Formula  Case  Functional  Bader charge of Sm (average) [e]  Bader charge of Hf (average) [e]  Bader charge of O (average) [e]
polar orthorhombic HfO₂ (space group 29) with cation-site Sm at 12.5% and compensating O vacancies on 3.12% of the O sublattice  stress-free, one quasi-random Hf28Sm4O62 cell  r2SCAN+rVV10  2.20  2.72  -1.37